DFT results

crystal  symmetry  functional  volume [Å³ per atom]
tetragonal Pd9PtIn2  P4/mmm, no. 123  r2SCAN meta-GGA  15.6
orthorhombic Sc2MgIn5  Pbam, no. 55  r2SCAN meta-GGA  22.1
Li4GeRuO6  C2  r2SCAN meta-GGA  8.8
monoclinic Y3Ni4Sn2  C2/m, no. 12  r2SCAN meta-GGA  19.4